First-principles data

DFT-PBEsol run on Li3InCo2O6 (C2/m) finished: average distance from Co to its 6 nearest neighbors = 1.945 angstrom, average distance from In to its 6 nearest neighbors = 2.140 angstrom
HSE06@PBE run on ordered Mg0.5Zn0.5Te(11-20) slab (P3m1, no. 156), 6.6 Å thick film finished: theoretical electronic band gap = 3.0 eV
r²SCAN+rVV10 run on SeTeZr (P-6m2, no. 187) finished: electronic DOS in a window of about ±0.4 eV centered on the Fermi energy = 0.388 states/eV per atom
HSE06@PBE run on AlBN2 (P3m1), (11-20) surface, 10.0 Å film finished: theoretical electronic band gap = 3.8 eV
MACE-MPA-0+D3(BJ) (machine-learned potential) run on AlAuC2N4 (C2/m, no. 12), neutral missing N atom (site 1 of 2), 24-atom cell, chemical potentials of the pure elements finished: E_f = 1.4 eV
DFT (r2SCAN) run on AlAs3Ga2 (Imm2, no. 44), Sn dopant on a Ga site, substitution level 1/10 (remark: doubtful: it includes the strain energy of another functional's geometry) finished: substitutional energy = 1.8 eV
DFT-PBE run on TiTaGe2Si2 (C2), (100) surface, 4.3 Å film finished: electronic DOS in a window of about ±0.2 eV centered on the Fermi energy = 0.429 states/eV per atom
DFT-PBEsol run on Li2Zn2AsP (P-4m2) finished: D_calc = 4.315 g/cm3, mean distance to the closest neighbouring atom = 2.486 angstrom, average distance from P to its 8 nearest neighbors = 2.481 angstrom, average distance from As to its 8 nearest neighbors = 2.523 angstrom
MACE-MPA-0 (machine-learned potential) run on zinc blende gallium arsenide(110) slab (F-43m, no. 216), 10.2 Å thick film finished: surface formation energy = 0.6 J m⁻²; vs experiment: surface energy = 0.87 J/m² ((110) face, fracture energy, fracture experiments)
DFT (r2SCAN) run on In6Ga2PAs7 (Pm), Ge substituting for As (site 2 of 7), 1 in 14 (remark: doubtful: the moment doesn't fit the electron count, so bands are partly filled on this k-mesh) finished: total spin moment ms of the cell = 0.519 μ_B, highest spin moment of any atom = 0.079 μ_B
DFT-PBE run on Bi2RuFeO6 (R3) (remark: not the ground state) finished: electronic DOS in a window of about ±0.4 eV centered on the Fermi energy = 0.700 states/eV per atom, spin polarisation of the electronic states near the Fermi level = 1.01 %, highest spin moment of any atom = 3.453 μ_B
DFT-PBEsol run on iridium oxide, (001)-oriented slab, thickness ≈ 10 Å, Sn substituted for the outermost Ir finished: electronic DOS in a window of about ±0.2 eV centered on the Fermi energy = 0.491 states/eV per atom
PBE+D3 run on ordered MgSi0.75Ge0.25N2 (P1, no. 1) (remark: doubtful: it includes the strain energy of another functional's geometry) finished: E_mix (ref. MgGeN2 and MgSiN2, both Pna21) = 5.164 meV per atom
optB88-vdW run on CuHf2Pt(110) slab (P4/mmm, no. 123), 9.4 Å thick film finished: WF = 4.3 eV
DFT-PBEsol run on ordered Cs0.75Rb0.25Br0.5I0.5(10-10) slab (R-3m, no. 166), 7.4 Å thick film finished: mean distance to the closest neighbouring atom = 3.472 angstrom, vertical distance between the film's topmost and bottommost nuclei = 8.679 angstrom, minimum interatomic distance = 3.269 angstrom
DFT (r2SCAN) run on NiPtRu2(110) slab (P4mm, no. 99), 3.8 Å thick film finished: electronic DOS in a window of about ±0.2 eV centered on the Fermi energy = 1.433 states/eV per atom